Calculated properties

We ran PBEsol+D3(BJ) on the (100) surface of HgSn3SbAs (P21/m) (8.7 Å film) (remark: doubtful: it includes the strain energy of another functional's geometry) and found that its surface energy is 0.71 J/m2.
When the (010) surface of Hf3PTe3 (P21/m) (7.6 Å film) is calculated with DFT (r2SCAN), the mean distance to the nearest neighbour is 2.608 Å, the distance between the film's outermost nuclei is 7.047 Å and the shortest distance between two atoms is 2.447 Å.
When Ge substituting for Ga in Al2 B1 Ga1 N4 (I-4, no. 82) (1 in every 5 substituted) is calculated with DFT (r2SCAN) (remark: doubtful: the moment doesn't fit the electron count, so bands are partly filled on this k-mesh), the net spin moment of the cell is 0.559 μB and the largest spin moment on one atom is 0.007 μB.
We ran MACE-MPA-0 (machine-learned potential) on a neutral Co vacancy in SrCo3B2 (P6/mmm) (36-atom cell, from the pure elements) and found that its formation energy is 1.89 eV.
When Zn substituting for Sn in Ir1 Ru1 Sn1 Ti1 (I-4m2, no. 119) (1 in every 8 substituted) is calculated with r²SCAN+SOC, the density of states within about 0.4 eV of the Fermi level is 0.364 states/eV per atom.
When Se substituting for As in As1 In4 P1 Sb2 (P3m1, no. 156) (1 in every 4 substituted) is calculated with mBEEF (remark: doubtful: it includes the strain energy of another functional's geometry), the substitution energy is 0.07 eV.
We ran HSE06+D3(BJ) on a neutral S vacancy (site 1 of 4) in ZrTaSn2S8 (P2/m) (24-atom cell) and found that its density of states within about 0.4 eV of the Fermi level is 0.189 states/eV per atom.
We ran HSE12s on a sheet of TiMnS4 (P2/m) (2 layers) (remark: doubtful: this k-mesh is coarse for a metal) and found that its work function is 6.08 eV.
When Ni1 O10 Se2 V2 (P-1, no. 2) is calculated with AM05+U, the largest spin moment on one atom is 1.781 μB.
We ran hybrid DFT (HSE06) on Hf substituting for Sc (14-fold site) in Ru4 Sc3 V1 (P4/mmm, no. 123) (1 in every 12 substituted) and found that its density of states within about 0.4 eV of the Fermi level is 0.320 states/eV per atom.
We ran DFT (r2SCAN) on the Bi1 Cu1 Sn1 Te3 (100) surface (P2<sub>1</sub>/m, no. 11) (9.0 Å thin film) (remark: doubtful: it includes the strain energy of another functional's geometry) and found that its surface energy is 0.26 J/m2.
We ran DFT (LDA) on a neutral Ca-on-Cd antisite in Ca1 Cd1 Pd1 (Pnma, no. 62) (supercell size: 24 atoms, reference: pure elements) (remark: doubtful: it includes the strain energy of another functional's geometry) and found that its formation energy is -0.08 eV.